DFT results

DD-PBE0 on HSE06 geometries gives a pair made of a lanthanum dopant on a hafnium site and a silicon dopant on a hafnium site in ferroelectric orthorhombic hafnium(IV) oxide (charge 0, spin 1/2, about C1 symmetry, nucleus: Hf with 7 O at 2.06 to 2.20 Å, 2.14 Å from the atom with the most spin) (remark: a lower, rearranged state exists; the electron may be partly the host's own; the isotropic part lacks core polarization) an isotropic ¹⁷⁷Hf hyperfine coupling a of -13.5 MHz and an axial ¹⁷⁷Hf hyperfine coupling b (A∥ = a + 2b) of -0.53 MHz.